Simulation summary

NiPd2Zn [Fm-3m], (110) surface by DFT (r2SCAN) => vacuum work function 4.53 eV
rhombohedral Hf2ZrNi9 (0001) [R-3m], spin-unpolarized by DFT (r2SCAN) => vacuum work function 4.60 eV
fcc FeH (100) by DFT (r2SCAN) => vacuum work function 4.09 eV
tetragonal PbZr2O2 (102) [I4/mmm] by DFT (r2SCAN) => vacuum work function 3.55 eV
tetragonal Ti4Cr2InGe (113) [P-4m2] by DFT (r2SCAN) => vacuum work function 3.97 eV
epsilon-Fe3Ge (21-30) by DFT (r2SCAN) => vacuum work function 4.35 eV
Sc2Pd3PtGa2 [Pmc21], (130) surface by DFT (r2SCAN) => vacuum work function 4.25 eV
hexagonal Fe3Sb (11-20) [P63/mmc] by DFT (r2SCAN) => vacuum work function 4.25 eV
Sr2Sb [I4/mmm], (101) surface by r²SCAN+rVV10 => vacuum work function 2.41 eV
orthorhombic CaMoO3 (100) [Pnma] by DFT (r2SCAN) => vacuum work function 3.71 eV
orthorhombic B14Se5 (001) [Cmcm] by r²SCAN+rVV10 => vacuum work function 5.84 eV
tetragonal V9InSn2 (001) [P42/mmc] by DFT (r2SCAN) => vacuum work function 3.96 eV
orthorhombic MgMn2B4 (112) [Immm] by DFT (r2SCAN) => vacuum work function 4.38 eV
Mn2Fe3 [Cmme], (110) surface by DFT (r2SCAN) => vacuum work function 3.83 eV
TiMo2Si [P42/mmc], (001) surface by DFT (r2SCAN) => vacuum work function 3.74 eV
trigonal SrGe2 (10-11) by DFT (r2SCAN) => vacuum work function 3.39 eV
hexagonal HfN (10-12) [P63/mmc] by DFT (r2SCAN) => vacuum work function 3.86 eV; vs observed: HfN (Fm-3m): work function 3.7 eV
hexagonal HfTiCr2Ge2 (10-12) [P-62m] by DFT (r2SCAN) => vacuum work function 3.71 eV
orthorhombic Cu2Au5Al (041) [Pbam] by DFT (r2SCAN) => vacuum work function 4.98 eV
Ca2CuNiN2 [P42/mnm], (001) surface by DFT (PBEsol) => vacuum work function 1.92 eV
orthorhombic AgAsSe (011) [Pnma] by r²SCAN+rVV10 => vacuum work function 5.30 eV
orthorhombic CaNbV2N5 (001) [Cmcm] by DFT (r2SCAN) => vacuum work function 2.37 eV
CrCoAl2 [P4/mmm], (110) surface by DFT (PBEsol) => vacuum work function 4.65 eV
cubic Rh2VIn (211) [Fm-3m] by DFT (r2SCAN) => vacuum work function 4.23 eV